{"compound": "Sn4S4Se3Te", "space_group": "P3m1", "method": "r2SCAN+D3(BJ)", "formation energy [eV per atom]": -0.44}